Calculated properties

Compound	Space group	System	Method	Remark	Result
amorphous In-Ga-Zn oxide (In:Ga:Zn = 4:1:1)	-	In atom (bonded to 6 O and 1 H; to 6 O without the defect; 2.04 Å from the defect) at interstitial H (charge -1; as H on metal; nearest metals In at 1.9 Å, In at 2.0 Å, Ga at 2.8 Å, In at 3.0 Å and In at 3.1 Å)	r2SCAN meta-GGA	not checked against measurements; a learned potential made the glass; usually not the lowest form at this charge; without the cell's charged background, about 0.2 eV higher per unit of positive charge; with the core hole its sign may differ	initial-state In 1s binding energy relative to the average for indium in the defect-free film 0.00 eV; change in the atom's initial-state In 1s binding energy on introducing the defect -0.05 eV
otherwise H-saturated Si(001)(2×1) containing rebonded SB steps	-	reaction GeH2(g) → GeH2* (addition to dangling bonds; the Ge atom bridges the two sites) at two neighbouring rebonded atoms at a step's foot (bare Si and bare Si), A = 4.73 nm² per surface cell	rev-vdW-DF2//r2SCAN+rVV10	not checked against measurements	E(product) − E(separated reactants) -3.31 eV
NO-covered Si-terminated NbSi2(10-12)	-	in-plane cell area 1.53 nm²	rev-vdW-DF2	not checked against measurements; the surface itself rearranges	mean adsorption energy (per adsorbate, negative for favorable adsorption) at a surface density of 3.9 nm⁻² -2.56 eV; mean adsorption energy (per adsorbate, negative for favorable adsorption) at a surface density of 5.2 nm⁻² -2.54 eV
polar orthorhombic (space group No. 29) Hf0.5Zr0.5O2 co-substituted with La (12.5% of cation sites) and Ge (6.25% of cation sites) plus compensating O-site vacancies (3.12% of O sites)	-	zero external stress, random alloy modelled by one Hf13Zr13La4Ge2O62 SQS	r2SCAN+rVV10	not checked against measurements	cell length a 5.276 Å; b lattice parameter 5.132 Å; c 5.152 Å
Cu2Al3	P-3m1	r2SCAN structure	HSE06 + Boltzmann transport with a constant relaxation time	the same calculation in r2SCAN missed its lab check on Hall coefficients for a constant mean free path	ordinary low-field Hall coefficient R_H for B ∥ a at 295 K (negative for electrons) 2.02 ×10⁻¹⁰ m³/C; ordinary part of the weak-field Hall coefficient at 295 K for H//c (R_H < 0 if electron-like) 1.63 ×10⁻¹⁰ m³/C; direction-averaged initial slope dρ_H/dB of the ordinary Hall resistivity at 295 K (negative if electron-like) 1.89 ×10⁻¹⁰ m³/C
clean (110) facet of W	-	reaction Hf(NMe2)4 → Hf(NMe2)3* + NMe2* (Hf(NMe2)4 = tetrakis(dimethylamido)hafnium) at a full inhibitor layer of (dimethylamino)trimethylsilane (bound by SiMe3(NMe2) → SiC5H14N* + ½ H2; 2.0 per nm²), A = 1.48 nm² per cell	rev-vdW-DF2//r2SCAN+rVV10	not checked against measurements; other bonds change too; the inhibitors move aside, over an unknown barrier	final-state energy with products adsorbed, relative to reactants at infinite separation 1.13 eV
pair of neutral Cr and Tc atoms in vacuum	-	lowest state found, E(AB) − E(A) − E(B)	scalar-relativistic CCSD(T)	not checked against measurements	potential energy of interaction with the atoms 1.3 Å apart 15.83 eV; potential energy of interaction with the atoms 1.8 Å apart -1.274 eV
the gas-phase silylation MoBr4 + SiH4 → Mo(SiH3)Br3 + HBr	-	-	PW6B95-D3(BJ)//ωB97X-D3(BJ)	not checked against measurements	enthalpy change of the reaction at 298 K 94.0 kJ mol⁻¹
3C-SiC	F-43m	Sn-for-Si substitution (Sn_Si), atoms exchanged with reservoirs of the pure elements	HSE06 hybrid DFT	not checked against measurements	E_form (E_F at midgap) 3.00 eV; defect charge state q (E_F at midgap) 0.00 e; formation energy at the VBM for charge state 0 3.00 eV
aqueous cleavage of the Si-H bond of Si(AsH2)(SiH3)(OH)-H (a cluster model of silicon with arsenic) by OH⁻	-	3 additional explicit water molecules, 1 M etchant, associative mechanism	PBE0-D3(BJ)/SMD//B3LYP-D4	this method missed its lab check	largest free energy barrier at 25 °C measured from the reactants or any preceding minimum 60.8 kJ mol⁻¹; log10 of the Eyring rate constant per bond (s⁻¹) at 25 °C and 1 M etchant 2.1
CH2CH(O)CHCH* dissociation to CH2CH(O)CHC* + H* at the (111) surface of iridium	-	-	harmonic transition-state theory on optB88-vdW//rev-vdW-DF2	the same calculation in rev-vdW-DF2 missed its lab check on barriers	log10 k_f(200 °C) in s⁻¹ 11.7; log10 k_f(300 °C) in s⁻¹ 11.9; log10 k_f(400 °C) in s⁻¹ 12.1; log10(k_rev/s⁻¹) at 300 °C, per site at unit coverages 8.0
amorphous In-Ga-Zn oxide (In:Ga:Zn = 1:2:1)	-	In atom (bonded to 5 O; 3.02 Å from the defect) at interstitial H (charge -1; as H on metal; nearest metals Ga at 1.7 Å, In at 2.1 Å, In at 2.4 Å, Zn at 2.8 Å and In at 3.0 Å)	HSE06 on r2SCAN geometries	such values missed their lab check, which had only other elements; a learned potential made the glass; usually not the lowest form at this charge; includes a lasting rearrangement of the glass	¹¹⁵In quadrupolar coupling constant C_Q 293 MHz
a free-standing (0001) film of 7 cation layers cut from wurtzite (P63mc) ZnO	-	bare	r2SCAN+rVV10	not checked against measurements	layer-resolved ECoN, cation layer 1 from the positive (P+) polar surface 3.0; layer-resolved ECoN, cation layer 2 from the positive (P+) polar surface 3.8; layer-resolved ECoN, cation layer 3 from the positive (P+) polar surface 3.9; layer-resolved ECoN, cation layer 4 from the positive (P+) polar surface 3.9; layer-resolved ECoN, cation layer 5 from the positive (P+) polar surface 3.9; layer-resolved ECoN, cation layer 6 from the positive (P+) polar surface 3.9
B2 AlNi	Pm-3m	Cd-for-Ni substitution (Cd_Ni)	GGA-PBEsol	not checked against measurements	ΔE_f at a hydrostatic volume change ΔV/V_0 = -1.5% 184 meV; ΔE_f at a hydrostatic volume change ΔV/V_0 = +1.5% -178 meV; formation energy relative to the unstrained crystal at -2% biaxial strain in the (001) plane 171 meV; formation energy relative to the unstrained crystal at +2% biaxial strain in the (001) plane -167 meV; strain-induced shift in formation energy, uniaxial stress along [100], ε = -1% 25 meV; strain-induced shift in formation energy, uniaxial stress along [100], ε = +1% -26 meV
the reaction NH2* + O* → NH* + OH* on Al-terminated θ-CuAl2(001)	-	-	rev-vdW-DF2	the saddle has no imaginary mode on a rigid slab	N-H separation at the saddle point for the dissociating bond 1.94 Å; transition-state H–O distance for the bond being formed 0.99 Å; net atomic Bader charges summed over the adsorbate in the transition state -2.50 e; ZPE correction to the forward barrier -0.06 eV
anatase TiO2 with 1 Hf for Ti in 8 formula units	-	(101) film at -2% biaxial strain, space group Cm	r2SCAN+rVV10	not checked against measurements	strain energy relative to the unstrained cell 24.1 meV per formula unit; mean in-plane stress (positive for tension) -5.4 GPa
the gas-phase dissociative electron attachment e⁻ + W(OMe)4 → W(OMe)3 + OCH3⁻	-	-	ωB97M-V//ωB97X-D3(BJ)	not checked against measurements	thermochemical reaction threshold ΔE(0 K) 2.60 eV
bare Co(0001) as against amorphous SiO2 with 4.1 × 10¹⁴ OH/cm²	-	initial uptake of tricarbonyl(trimethylenemethane)ruthenium after the inhibitor 3-hexyne (100 Pa; a full layer wherever it stays), precursor pressure at the surface 10 Pa	transition-state theory on rev-vdW-DF2//r2SCAN+rVV10 (no better than guessing on published processes)	this method missed its lab check on sticking probabilities; first steps on ideal surfaces, not a film's selectivity; one patch of a glass that a learned potential made; the limits are for a further step that takes 1 s or no time; the reference surface relaxed to a lower form; the slab has a lower form; this approach missed its lab check on selectivity; uptake on Co(0001) is rough	lower bound on the base-10 logarithm of the uptake rate on Co(0001) relative to SiO2 at 250 °C -18.6; lower bound on the base-10 logarithm of the uptake rate on Co(0001) relative to SiO2 at 350 °C -15.7; maximum log10 ratio of uptake rates, Co(0001) over SiO2, at 250 °C (upper bound) -16.2; maximum log10 ratio of uptake rates, Co(0001) over SiO2, at 350 °C (upper bound) -11.7
gaseous TeEtF⁺	-	doublet, cation of: ethylfluorotellurium	ωB97X-D3(BJ)	-	Hirshfeld atomic charge of Te 0.89 e; charge on the ethyl moiety from Hirshfeld population analysis 0.22 e; Hirshfeld atomic charge of F -0.11 e; Hirshfeld spin population on the Te atom 0.86; Hirshfeld spin population on the ethyl ligand 0.06; Hirshfeld spin population on the F atom 0.08
amorphous Ga2O3	-	Ga atom (with a share of the trapped electrons; neighbours O at 1.88, 1.94, 2.04 and 2.07 Å; nearest metal Ga at 2.60 Å; 1.63 Å from the defect) at an O vacancy (charge 0; the missing O was bonded to 3 Ga; nearest metals Ga at 1.4 Å, Ga at 1.6 Å, Ga at 2.1 Å, Ga at 3.0 Å and Ga at 3.4 Å)	r2SCAN meta-GGA	a learned potential made the glass	s-electron gain inside the atomic sphere vs. the same atom with no defect 0.07
the aqueous cleavage of the Si-N bond of Si(NH2)3-NHSi(CH3)3 (a cluster model of SiCN) by water (helped by H3PO4)	-	3 further explicit waters, etchant at 1 mol/L, associative path	ωB97M-V/C-PCM//B3LYP-D4	this method missed its lab check; in ωB97M-V/SMD it lies below a neighboring minimum, so is no barrier from that side	G_rel of the 3rd TS (H transfer, T = 25 °C, zero at separated reactants) -40.2 kJ mol⁻¹
sphalerite-structure Al0.75Sc0.25N:Y (2.08 at.% of cations)	-	zero external stress, random alloy modelled by one Al35Sc12YN48 SQS	GGA-PBEsol	not checked against measurements	cell length a 4.512 Å
elementary step N(CH3)2* + * → CH3NCH2* + H* on C54-TiSi2(111) with Si termination	-	-	r2SCAN+rVV10//rev-vdW-DF2	not checked against measurements	ΔE_rxn (species adsorbed separately) 0.12 eV
monoclinic ZrO2	P21/c	Ce-for-Zr substitution (Ce_Zr)	DD-RSH-CAM	less sure for a partly filled d or f shell; a charge may not be stable; not checked against measurements	transition level ε(-/2-) measured from the VBM 6.21 eV; transition level ε(-/2-) measured down from the CBM 0.08 eV